ωB97X-D3(BJ) gives the product complex of the vapor-phase ligand redistribution Hf(CH₃O)₄ + Zn(C₂H₅)₂ → Hf(C₂H₅)(CH₃O)₃ + Zn(C₂H₅)(CH₃O) (singlet spin state) a r(Zn–O) for the bond made in the reaction of 1.94 Å and a Mayer bond order of the Zn–O bond formed in the reaction of 0.42.

rev-vdW-DF2 predicts that the reaction Al(N(CH3)2)(dmap)* → Al(dmap)* + N(CH3)2* on Al-terminated Ni2Al3(10-11) (dmap: 1-dimethylamino-2-propoxide) (remark: this method missed its lab check) has an activation energy (Ea) relative to the adsorbed reactant state of 1.06 eV.

HSE06 ΔSCF predicts that an N atom (bonded to 1 H at 1.01 Å and 3 Ga at 1.95 Å; bonded to the added H; 6.3 Å into the Al0.25Ga0.75N from the interface at the Ga face (0001) of GaN) at interstitial H (charge +1; 5.3 Å into the Al0.25Ga0.75N from the interface at the Ga face (0001) of GaN) in a stack of Al₀.₂₅Ga₀.₇₅N/GaN(0001) with the Al₀.₂₅Ga₀.₇₅N coherently strained to the substrate (remark: atoms' shifts narrowly missed their lab check; one small model of the interface; the alloy is an ordered stand-in) has a N 1s core-level shift relative to the same atom in the defect-free structure of 1.26 eV.

PBE0-D3(BJ)/SMD//B3LYP-D4 gives aqueous-phase HCl attack cleaving the W–N linkage of the WO₂(OH)-NHWO₂OH cluster representing an oxidized tungsten nitride surface (with 3 extra waters treated explicitly, 1 mol L⁻¹ preassembled etchant, metal first coordinates the incoming group) (remark: this method missed its lab check; includes the metal's uptake of water; the metal may hold too few waters; forms with a further bridge, which can be much lower, were left out) a free energy of the pre-reaction complex with respect to the isolated reactants at 25 °C of -29.4 kJ/mol, a Gibbs free energy of the first transition state (W-Cl bond formation) relative to the separated reactants at 25 °C of -7.1 kJ/mol, an intermediate free energy referenced to the free reactants (bond not yet broken, entering group other than water bonded to the metal, 25 °C) of -36.7 kJ/mol, a Gibbs energy of the W–N cleavage transition state (TS2) at 25 °C measured from the reactants at infinite separation of -19.0 kJ/mol and a relative Gibbs energy of the post-reaction complex (25 °C, separated reactants as zero) of -87.4 kJ/mol.